Simulation summary

Sc4Sb3Se (Cmmm), neutral Sc interstitial, 32-atom cell; r2SCAN; N(E) within ~0.4 eV of EF 0.403 states/eV per atom
Pd₃NiGe₈ (#5); PET-OMat-S (machine-learned potential); G_VRH 28.06 GPa; polycrystalline Young's modulus (Hill) 77.39 GPa; Γ-point frequency of the computational cell's topmost phonon branch 227.4 cm⁻¹; VRH Poisson's ratio 0.379; longitudinal sound speed in the polycrystalline material 4.336 km/s; aggregate shear-wave velocity VS 1.913 km/s
MnCo3Al4 (P4/mmm), (110) surface, 10.0 Å film; PET-OMat-S (machine-learned potential); surface formation energy 2.00 J m⁻²
Mg₂Pb₅S₇ (#12), Sb on the S site (SbS) (site 1 of 4), 1 of 21 replaced; r2SCAN (remark: doubtful: the moment doesn't fit the electron count, so bands are partly filled on this k-mesh); net μ_spin per cell 0.556 Bohr magnetons; largest atomic spin magnetic moment 0.153 Bohr magnetons
K₃ScTa₂O₉ (#164); HSE12s; C33 255.9 GPa; C44 111.5 GPa; VRH Poisson's ratio 0.256
MgMnPt2 (P4/mmm), Mo substituting for Mn, 1 in 8; PBEsol (remark: not the ground state); N(E) within ~0.4 eV of EF 0.463 states/eV per atom; spin polarization near EF 4.30 %; net μ_spin per cell 32.16 Bohr magnetons; largest atomic spin magnetic moment 3.959 Bohr magnetons
Pb₇S₄Se₃ (#12), neutral antisite Se on the Pb sublattice (SePb) (site 4 of 4), 42 atoms per supercell, pure elements as reference; PET-OMAD-S (machine-learned potential); E_f 2.20 eV
Fe₈Pt₃Ni (#47), neutral Fe-site vacancy (VFe) (site 4 of 5), 48-atom supercell; r2SCAN; average outward breathing displacement of the defect's nearest neighbours -0.050 Å; maximum host-atom displacement 0.113 Å
Nb2Ti3C5 (R-3m); BEEF-vdW; N(E) within ~0.4 eV of EF 0.305 states/eV per atom
Sc₄FeRh₃ (#139); MS-B86bl; N(E) within ~0.4 eV of EF 0.406 states/eV per atom
MnPt7 (I4/mmm), neutral Pt vacancy (site 1 of 3), 32-atom cell; r2SCAN (remark: doubtful); net μ_spin per cell 0.514 Bohr magnetons
Hf₂VS₄Te₂ (#12), 2D slab, 2-layer; LDA; theoretical Eg 0.00 eV
In₃GaN₂As₂ (#38), Si on the Ga site (SiGa), 1 of 4 replaced; r2SCAN; length of lattice vector a 4.010 Å; unit-cell edge length b 7.735 Å; lattice constant c 10.61 Å; average distance from the impurity site to the 2 nearest atoms 1.715 Å; atomic volume change ΔΩ/Ω0 2.448 %
Y₅Ir₃ (#9), Ca on the Y site (CaY) (5-fold site), 1 of 20 replaced; PBEsol; N(E) within ~0.4 eV of EF 0.695 states/eV per atom
tistarite (titanium(III) oxide); RPA@r2SCAN; E_f -3.07 eV atom⁻¹; vs measured: formation enthalpy = -1520.9 kJ/mol, or -3.1526 eV/atom (β, 298 K)
hexagonal potassium bismuthide (#194), Se on the Bi site (SeBi), 1 of 6 replaced; r2SCAN (remark: doubtful); net μ_spin per cell 0.496 Bohr magnetons; largest atomic spin magnetic moment 0.016 Bohr magnetons